Computed values

With r2SCAN, we obtain for a neutral vacancy on the copper sublattice (VCu) (next to 6 Cu and 8 Zr) in Zr-Rh-Cu compound Zr4RhCu3 (R-3m) (supercell size: 32 atoms) a D(E) averaged from about 0.4 eV below to about 0.4 eV above E_F of 0.862 states/eV per atom.
With LDA, we obtain for an indium substitutional on silicon (InSi) in HfNi2Si2 (hafnium nickel silicide) (I4/mmm) (1 out of 10) a D(E) averaged from about 0.4 eV below to about 0.4 eV above E_F of 0.577 states/eV per atom.
With r2SCAN+SOC, we obtain for Au5AgSb (gold silver antimonide) (P4/mmm) a D(E) averaged from about 0.4 eV below to about 0.4 eV above E_F of 0.361 states/eV per atom.
With PBEsol, we obtain for Ti substituting for Hf in Hf2NbPd9 (P4/mmm) (1 in 4) a D(E) averaged from about 0.4 eV below to about 0.4 eV above E_F of 0.772 states/eV per atom, a degree of spin polarisation around E_F of 19.44 %, a total spin moment m_s of the cell of 1.685 Bohr magnetons and a largest local magnetic moment (spin contribution) of 0.505 Bohr magnetons.
Calculations on a hafnium substitutional on scandium (HfSc) (site 2 of 3) in Sc5Si6 (scandium silicide) (P2/m) (1 out of 20) with PBEsol yield a D(E) averaged from about 0.4 eV below to about 0.4 eV above E_F of 0.435 states/eV per atom.
Calculations on a zinc substitutional on germanium (ZnGe) in A15 Nb3Ge (1 out of 8) with HSE06 (remark: doubtful: the cell isn't fully relaxed) yield a D(E) averaged from about 0.4 eV below to about 0.4 eV above E_F of 0.906 states/eV per atom.
With mBEEF, we obtain for a manganese substitutional on vanadium (Mn_V) in TiVMo2N4 (titanium vanadium molybdenum nitride) (P3m1) (1 out of 4) (remark: doubtful: the cells may differ in a second way, such as a distortion that only some of them made, so their differences needn't come from the stated change) a D(E) averaged from about 0.4 eV below to about 0.4 eV above E_F of 0.438 states/eV per atom.
With HSE06, we obtain for Ga substituting for B in YPt6B2 (P-31m) (1 in 6) a D(E) averaged from about 0.4 eV below to about 0.4 eV above E_F of 0.242 states/eV per atom.
With r2SCAN, we obtain for a neutral molybdenum-on-cobalt antisite (MoCo) in Mo-Co-Al compound MoCo2Al (Fm-3m) (supercell size: 32 atoms) a D(E) averaged from about 0.4 eV below to about 0.4 eV above E_F of 0.432 states/eV per atom, a degree of spin polarisation around E_F of 84.45 %, a total spin moment m_s of the cell of 20.66 Bohr magnetons and a largest local magnetic moment (spin contribution) of 1.415 Bohr magnetons.
Calculations on a scandium substitutional on yttrium (ScY) in CaYPd5Si2 (calcium yttrium palladium silicide) (P4/mmm) (1 out of 4) with HSE06 yield a D(E) averaged from about 0.4 eV below to about 0.4 eV above E_F of 0.375 states/eV per atom.
With r2SCAN+rVV10, we obtain for a gallium substitutional on iron (GaFe) (15-fold site) in Fe5Si3 (iron silicide) (P6_3/mcm) (1 out of 20) a D(E) averaged from about 0.4 eV below to about 0.4 eV above E_F of 0.625 states/eV per atom, a degree of spin polarisation around E_F of -54.21 % and a largest local magnetic moment (spin contribution) of 2.320 Bohr magnetons.
Calculations on an aluminum substitutional on platinum (AlPt) in Pt-Ni compound PtNi3 (Cmmm) (1 out of 8) with r2SCAN yield a D(E) averaged from about 0.4 eV below to about 0.4 eV above E_F of 1.026 states/eV per atom, a degree of spin polarisation around E_F of -68.55 %, a total spin moment m_s of the cell of 20.08 Bohr magnetons and a largest local magnetic moment (spin contribution) of 0.876 Bohr magnetons.
With HSE06, we obtain for a neutral vacancy on the palladium sublattice (VPd) (site 4 of 4) in Ti-Mo-Pd compound TiMoPd6 (Pmm2) (supercell size: 32 atoms) a D(E) averaged from about 0.4 eV below to about 0.4 eV above E_F of 0.514 states/eV per atom.
Calculations on a neutral tin-on-bismuth antisite (SnBi) in Sr-Pd-Sn-Bi compound Sr3PdSn3Bi2 (P31m) (supercell size: 27 atoms) with PBEsol yield a D(E) averaged from about 0.4 eV below to about 0.4 eV above E_F of 0.465 states/eV per atom.
With PBEsol, we obtain for MoGaO4 (molybdenum gallium oxide) (I4_1md) a D(E) averaged from about 0.4 eV below to about 0.4 eV above E_F of 0.398 states/eV per atom, a degree of spin polarisation around E_F of 41.53 % and a largest local magnetic moment (spin contribution) of 0.735 Bohr magnetons.
With SG4, we obtain for Ta8VN9 (tantalum vanadium nitride) (R3m) (dopants on mutually distant sites) a D(E) averaged from about 0.4 eV below to about 0.4 eV above E_F of 0.073 states/eV per atom.
With HSE06, we obtain for a neutral Se interstitial in Y8Si3Te3Se (R-3m) (30-atom cell) a D(E) averaged from about 0.4 eV below to about 0.4 eV above E_F of 0.273 states/eV per atom.
With r2SCAN+D3(BJ)-ATM, we obtain for Zr6NO (R32) a D(E) averaged from about 0.4 eV below to about 0.4 eV above E_F of 0.654 states/eV per atom.
With HSE06, we obtain for a niobium substitutional on vanadium (Nb_V) (13-fold site) in V2P (vanadium phosphide) (Pnma) (6.25% Nb doping) a D(E) averaged from about 0.4 eV below to about 0.4 eV above E_F of 0.521 states/eV per atom.
With HSE06, we obtain for an aluminum substitutional on silicon (AlSi) (site 2 of 4) in W4TaGe2Si8 (I4/mmm) (12.5% Al doping) a D(E) averaged from about 0.4 eV below to about 0.4 eV above E_F of 0.190 states/eV per atom.
With r2SCAN, we obtain for a neutral arsenic-on-palladium antisite (AsPd) (site 2 of 3) in La2Pd4GaAs3 (lanthanum palladium gallium arsenide) (P-4m2) (supercell size: 30 atoms) a D(E) averaged from about 0.4 eV below to about 0.4 eV above E_F of 0.412 states/eV per atom.
Calculations on W substituting for Nb in VTa2NbC4 (R-3m) (1 in 4) with SG4 yield a D(E) averaged from about 0.4 eV below to about 0.4 eV above E_F of 0.377 states/eV per atom.
Calculations on the Ti-Mn-Ga compound Ti3Mn8Ga (P3m1) with r2SCAN+rVV10+SOC yield a D(E) averaged from about 0.4 eV below to about 0.4 eV above E_F of 1.034 states/eV per atom.
Calculations on La5As4Bi (R-3m) with PBEsol yield a D(E) averaged from about 0.4 eV below to about 0.4 eV above E_F of 0.239 states/eV per atom.